{"formula": "heavily doped Si (Fd-3m) with V substituting for 0.781% of the host atoms (3.9×10²⁰ cm⁻³)", "case": "periodic array of neutral dopants, at the undoped r2SCAN lattice, no spin-orbit coupling", "xc": "LAK on r2SCAN geometries", "remark": "not checked against measurements; its carriers are neither clearly free nor bound; the valence band edge is ill-defined", "mean position of the majority-spin V d level within the valence band, referenced to E_v [eV]": -0.39, "bottom of the majority-spin V d level in the valence band (above the valence band edge) [eV]": -1.08, "top of the majority-spin V d level in the valence band above the valence band edge [eV]": -0.18, "percentage filling of the majority-spin V-d level within the valence band [%]": 100, "share on V of the majority-spin V d level in the valence band [%]": 60}